r²SCAN run on 4H-SiC, aluminum–silicon complex (Al_Si–Si_C), on the quasi-cubic site of C and the quasi-cubic site of Si, net spin 0 μB at charge +1 and 1 μB at charge 0 (remark: this method missed its lab check) finished: charge-state transition level (+/0) referenced to the VBM = 0.38 eV, donor ionization energy (+/0) = 2.22 eV